With a collision-limit estimate on r²SCAN-D4//PBE0-D3(BJ), we obtain for the gas-phase reaction ZnCl2(NCMe) → ZnCl2 + MeCN (NCMe: acetonitrile) (remark: not checked against measurements) a log10 of an upper bound on the high-pressure rate constant in s⁻¹ at 200 °C of 8.1, a log10 of an upper bound on the high-pressure rate constant in s⁻¹ at 300 °C of 9.4 and a log10 of an upper bound on the high-pressure rate constant in s⁻¹ at 400 °C of 10.2.
With a collision-limit estimate on PBE0-D3(BJ), we obtain for the gas-phase reaction Ru(triaz)3 → Ru(triaz)2 + triaz (triaz: 1,3-diisopropyltriazenido) (remark: not checked against measurements) a log10 of an upper bound on the high-pressure rate constant in s⁻¹ at 200 °C of -8.3, a log10 of an upper bound on the high-pressure rate constant in s⁻¹ at 300 °C of -2.9 and a log10 of an upper bound on the high-pressure rate constant in s⁻¹ at 400 °C of 1.0.
Calculations on the gas-phase reaction BH3(NH3) → BH3 + NH3 with a collision-limit estimate on r²SCAN-D4//PBE0-D3(BJ) (remark: not checked against measurements) yield a log10 of an upper bound on the high-pressure rate constant in s⁻¹ at 200 °C of 3.5, a log10 of an upper bound on the high-pressure rate constant in s⁻¹ at 300 °C of 6.0 and a log10 of an upper bound on the high-pressure rate constant in s⁻¹ at 400 °C of 7.7.
With a collision-limit estimate on CCSD(T)//PBE0-D3(BJ), we obtain for the gas-phase reaction [In(SiH3)3]2 → 2 In(SiH3)3 (remark: not checked against measurements) a log10 of an upper bound on the high-pressure rate constant in s⁻¹ at 200 °C of 11.3 and a log10 of an upper bound on the high-pressure rate constant in s⁻¹ at 300 °C of 12.6.
With a collision-limit estimate on r²SCAN-D4//PBE0-D3(BJ), we obtain for the gas-phase reaction Zr(NMe2)3(OMe) → Zr(NMe2)3 + OMe (remark: not checked against measurements) a log10 of an upper bound on the high-pressure rate constant in s⁻¹ at 200 °C of -31.8, a log10 of an upper bound on the high-pressure rate constant in s⁻¹ at 300 °C of -23.0 and a log10 of an upper bound on the high-pressure rate constant in s⁻¹ at 400 °C of -16.8.
Calculations on the gas-phase reaction WOF4 → WOF3 + F with a collision-limit estimate on CCSD(T)//PBE0-D3(BJ) (remark: not checked against measurements) yield a log10 of an upper bound on the high-pressure rate constant in s⁻¹ at 200 °C of -40.8, a log10 of an upper bound on the high-pressure rate constant in s⁻¹ at 300 °C of -30.5 and a log10 of an upper bound on the high-pressure rate constant in s⁻¹ at 400 °C of -23.2.
With a collision-limit estimate on CCSD(T)//PBE0-D3(BJ), we obtain for the gas-phase reaction ScHCl2 → ScCl2 + H (remark: not checked against measurements) a log10 of an upper bound on the high-pressure rate constant in s⁻¹ at 200 °C of -16.6, a log10 of an upper bound on the high-pressure rate constant in s⁻¹ at 300 °C of -10.9 and a log10 of an upper bound on the high-pressure rate constant in s⁻¹ at 400 °C of -6.9.
Calculations on the gas-phase reaction [Hf(OiPr)4]2 → 2 Hf(OiPr)4 with a collision-limit estimate on r²SCAN-D4//PBE0-D3(BJ) (remark: not checked against measurements; at the collision or kT/h limit) yield a log10 of an upper bound on the high-pressure rate constant in s⁻¹ at 400 °C of 13.1.